DFT results

According to LDA, half-Heusler VCoSb (spins parallel) has a largest on-site spin moment of 0.878 Bohr magnetons. According to optB88-vdW, C6H8Cl6Cu2N4 in P-1 (remark: not the ground state) has a largest on-site spin moment of 0.492 Bohr magnetons. According to PBEsol, Pb₂FeAsO₆ in Fm3̄m (remark: not the ground state) has a largest on-site spin moment of 3.906 Bohr magnetons. At the DD-r2SCANH level, Rb₂MnCl₆ in Fm3̄m (spins up-up-down-down) shows a largest on-site spin moment of 3.412 Bohr magnetons.